Calculated properties

Crystal  System  Method  Remark  Result
Si  B-C pair (B<sub>Si</sub>–C<sub>i</sub>), charge 0, C2v symmetry, local vibrational mode: the 3rd highest of 4, an asymmetric Si-B-Si stretch  HSE06 at r²SCAN's lattice  -  harmonic wavenumber for a supercell of 64 lattice sites with single-k-point sampling 681 cm⁻¹
Ge-N scission by H<sub>3</sub>PO<sub>4</sub> at an oxidized Ge nitride surface (aqueous, cluster model Ge(OH)<sub>3</sub>-NHGe(OH)<sub>3</sub>)  3 additional explicit water molecules, 1 M etchant, associative mechanism  ωB97M-V/SMD//B3LYP-D4  this method missed its lab check  electronic part (gas phase) of the Gibbs activation barrier at 25 °C 13.3 kJ/mol; implicit solvation contribution to the free energy barrier at 25 °C 9.2 kJ/mol; ZPE correction to the activation free energy at 25 °C -6.1 kJ/mol; thermal enthalpy term ΔH‡_therm of the Gibbs energy of activation at 25 °C 0.8 kJ/mol; −TΔ‡S (25 °C) -1.7 kJ/mol
the intermediate in the aqueous cleavage of the Si-Si bond of Si(SiH3)2(OH)-SiH3 (a cluster model of silicon) by HF  2 further explicit waters, etchant at 1 mol/L, associative path; at this point: adduct  ωB97M-V/SMD//B3LYP-D4  -  Wiberg bond order (WBO) of the silicon–silicon bond to the leaving group 0.93; intrinsic atomic orbital partial charge on the central silicon atom 0.74 e; IAO partial charge of the leaving silicon atom 0.32 e; Wiberg bond index of the newly formed Si–F bond 0.34
fluorine-modified α-Al<sub>2</sub>O<sub>3</sub>(0001) (5.1 O/nm² of the bare surface replaced, each by 2 F)  reaction O(surface) + 2 HF(g) → 2 F(surface) + H2O(g), 1.37 nm² supercell  HSE06//r²SCAN+rVV10  not checked against measurements  average reaction energy from zero to this coverage -2.41 eV; mean energy of reaction for raising the coverage from 2.9 per nm² to this value -2.01 eV